Calculated properties

compound & space group & case & theory & remark & result \\
\hline
BeGaNS & #160 & carriers: holes & hybrid DFT (HSE06) & - & hole mass in HSE06, in the lightest direction 0.72 mₑ; assured density-of-states mass of the holes in HSE06 1.15 mₑ; complexity factor of the holes in HSE06 1.1; assured complexity factor of the holes in HSE06 1.1; least vertical distance from the holes' band to the next, near its edge, in HSE06 0.07 eV \\
Mn3CrO4 & Cmmm & carriers: holes & hybrid DFT (HSE06) & without spin-orbit coupling & hole mass in HSE06, in the lightest direction 1.35 mₑ; hole mass in HSE06, in the heaviest direction 5.99 mₑ; assured density-of-states mass of the holes in HSE06 4.48 mₑ; complexity factor of the holes in HSE06 2.5; assured complexity factor of the holes in HSE06 2.5; least vertical distance from the holes' band to the next, near its edge, in HSE06 0.49 eV \\
ZrNbWO6(AsO4) & P2 & carriers: holes & hybrid DFT (HSE06) & - & hole mass in HSE06, in the lightest direction 0.20 mₑ; assured density-of-states mass of the holes in HSE06 2.99 mₑ; complexity factor of the holes in HSE06 21.6; assured complexity factor of the holes in HSE06 11.6; least vertical distance from the holes' band to the next, near its edge, in HSE06 0.21 eV \\
Pb$_8$MnTi$_7$O$_{24}$ & #99 & carriers: holes & hybrid DFT (HSE06) & without spin-orbit coupling & hole mass in HSE06, in the lightest direction 0.42 mₑ; hole mass in HSE06, in the heaviest direction 1.09 mₑ; density-of-states mass of the holes in HSE06 0.69 mₑ; assured density-of-states mass of the holes in HSE06 0.69 mₑ; complexity factor of the holes in HSE06 1.5; assured complexity factor of the holes in HSE06 1.5 \\
ZnGaAsS & #25 & carriers: holes & hybrid DFT (HSE06) & - & hole mass in HSE06, in the lightest direction 0.10 mₑ; assured density-of-states mass of the holes in HSE06 0.57 mₑ; complexity factor of the holes in HSE06 3.5; assured complexity factor of the holes in HSE06 3.5; least vertical distance from the holes' band to the next, near its edge, in HSE06 0.35 eV \\
CdRe$_2$O$_8$ & #164 & carriers: holes & hybrid DFT (HSE06) & - & hole mass in HSE06, in the lightest direction 3.93 mₑ; hole mass in HSE06, in the heaviest direction 4.18 mₑ; assured density-of-states mass of the holes in HSE06 9.73 mₑ; complexity factor of the holes in HSE06 6.0; assured complexity factor of the holes in HSE06 4.2; least vertical distance from the holes' band to the next, near its edge, in HSE06 0.00 eV \\
Hg3V2O6 & P-1 & carriers: holes & hybrid DFT (HSE06) & - & hole mass in HSE06, in the lightest direction 0.31 mₑ; hole mass in HSE06, in the heaviest direction 41.26 mₑ; assured density-of-states mass of the holes in HSE06 3.07 mₑ; complexity factor of the holes in HSE06 7.7; assured complexity factor of the holes in HSE06 7.7; least vertical distance from the holes' band to the next, near its edge, in HSE06 1.63 eV \\
Ag3HgPO4 & P1 & carriers: holes & hybrid DFT (HSE06) & - & hole mass in HSE06, in the lightest direction 0.66 mₑ; hole mass in HSE06, in the heaviest direction 18.97 mₑ; assured density-of-states mass of the holes in HSE06 2.45 mₑ; complexity factor of the holes in HSE06 3.5; assured complexity factor of the holes in HSE06 2.6; least vertical distance from the holes' band to the next, near its edge, in HSE06 0.85 eV \\
TlFeOF$_2$ & #123 & carriers: holes & hybrid DFT (HSE06) & without spin-orbit coupling & hole mass in HSE06, in the lightest direction 0.84 mₑ; hole mass in HSE06, in the heaviest direction 5.60 mₑ; assured density-of-states mass of the holes in HSE06 3.60 mₑ; complexity factor of the holes in HSE06 5.3; assured complexity factor of the holes in HSE06 5.3; least vertical distance from the holes' band to the next, near its edge, in HSE06 0.00 eV \\
GeTe & #186 & carriers: holes & hybrid DFT (HSE06) & - & hole mass in HSE06, in the lightest direction 0.17 mₑ; hole mass in HSE06, in the heaviest direction 0.69 mₑ; assured density-of-states mass of the holes in HSE06 0.56 mₑ; complexity factor of the holes in HSE06 4.0; assured complexity factor of the holes in HSE06 4.0; least vertical distance from the holes' band to the next, near its edge, in HSE06 0.16 eV \\
K7Mg6CdH8F13 & P-4m2 & carriers: holes & hybrid DFT (HSE06) & - & hole mass in HSE06, in the lightest direction 0.23 mₑ; assured density-of-states mass of the holes in HSE06 0.49 mₑ; complexity factor of the holes in HSE06 1.7; assured complexity factor of the holes in HSE06 1.7 \\
NaCa$_2$Lu$_2$AsSe$_2$S$_2$ & #12 & carriers: holes & hybrid DFT (HSE06) & - & hole mass in HSE06, in the lightest direction 0.24 mₑ; hole mass in HSE06, in the heaviest direction 1.92 mₑ; assured density-of-states mass of the holes in HSE06 0.74 mₑ; complexity factor of the holes in HSE06 1.6; assured complexity factor of the holes in HSE06 1.6; least vertical distance from the holes' band to the next, near its edge, in HSE06 0.61 eV \\
NaY$_2$Mg$_2$AsS$_4$ & #12 & carriers: holes & hybrid DFT (HSE06) & - & hole mass in HSE06, in the lightest direction 0.18 mₑ; hole mass in HSE06, in the heaviest direction 4.52 mₑ; assured density-of-states mass of the holes in HSE06 0.98 mₑ; complexity factor of the holes in HSE06 2.9; assured complexity factor of the holes in HSE06 2.9; least vertical distance from the holes' band to the next, near its edge, in HSE06 0.67 eV \\
Zr4TeS11 & Pm & carriers: holes & hybrid DFT (HSE06) & - & hole mass in HSE06, in the lightest direction 0.19 mₑ; hole mass in HSE06, in the heaviest direction 13.59 mₑ; assured density-of-states mass of the holes in HSE06 1.48 mₑ; complexity factor of the holes in HSE06 4.6; assured complexity factor of the holes in HSE06 4.6; least vertical distance from the holes' band to the next, near its edge, in HSE06 0.79 eV \\
GeSeS & P42mc & carriers: holes & hybrid DFT (HSE06) & - & hole mass in HSE06, in the lightest direction 0.52 mₑ; assured density-of-states mass of the holes in HSE06 3.42 mₑ; complexity factor of the holes in HSE06 9.1; assured complexity factor of the holes in HSE06 9.1; least vertical distance from the holes' band to the next, near its edge, in HSE06 0.92 eV; mean hole mass within the layers in HSE06 0.52 mₑ \\
Zr6TeS17 & Pm & carriers: holes & hybrid DFT (HSE06) & - & hole mass in HSE06, in the lightest direction 0.12 mₑ; assured density-of-states mass of the holes in HSE06 1.34 mₑ; complexity factor of the holes in HSE06 7.4; assured complexity factor of the holes in HSE06 7.4; least vertical distance from the holes' band to the next, near its edge, in HSE06 0.91 eV \\
Ca$_4$YAsS$_4$ & #71 & carriers: holes & hybrid DFT (HSE06) & - & hole mass in HSE06, in the lightest direction 0.26 mₑ; hole mass in HSE06, in the heaviest direction 5.36 mₑ; assured density-of-states mass of the holes in HSE06 0.80 mₑ; complexity factor of the holes in HSE06 1.8; assured complexity factor of the holes in HSE06 1.8; least vertical distance from the holes' band to the next, near its edge, in HSE06 0.68 eV \\
GePo & #198 & carriers: holes & hybrid DFT (HSE06) & - & hole mass in HSE06, in the lightest direction 0.09 mₑ; hole mass in HSE06, in the heaviest direction 0.09 mₑ; assured density-of-states mass of the holes in HSE06 0.71 mₑ; complexity factor of the holes in HSE06 23.3; assured complexity factor of the holes in HSE06 23.3; least vertical distance from the holes' band to the next, near its edge, in HSE06 0.77 eV \\